Computed values

Crystal, Symmetry, System, Functional, Remark, Result
Mg3ZnO4, P4/mmm, -4.5% uniaxial strain along [001], rigid-ion Morse (force field), -, elastic strain energy 18.06 meV per atom; uniaxial tensile stress (negative in compression) -14.84 GPa
TaNbN2, P-6m2, -, PET-OMat-S (machine-learned potential), without LO-TO splitting, top zone-centre optical mode 633 cm⁻¹
Al3PAs2, P63mc, -, PET-OMat-S+D3(BJ) (machine-learned potential), -, G_Hill 41.44 GPa; Hill-averaged Young's modulus 105.6 GPa; elastic constant C11 138.3 GPa; elastic constant C12 55.65 GPa; elastic constant C13 38.03 GPa; elastic constant C33 158.9 GPa
TeMo₃O₁₂, "Pm, #6", -, PBE, doubtful, N(E) within ~0.4 eV of E_F 0.097 states/eV per atom